Simulation summary

compound & space group & case & functional & remark & result \\
\hline
MgHg2Te3 & I-4m2 & (100) surface, 9.2 Å film & r2SCAN+rVV10 & - & computed direct gap E$_g$,dir 1.277 eV \\
monoclinic Sn$_2$SiGe$_3$ & Cm & (010) surface, H-passivated thin film, t = 6.4 Å & DFT (PBEsol) & doubtful: it includes the strain energy of another functional's geometry & surface energy γ relative to the bulk crystal and gas-phase H$_2$ 0.355 J/m2 \\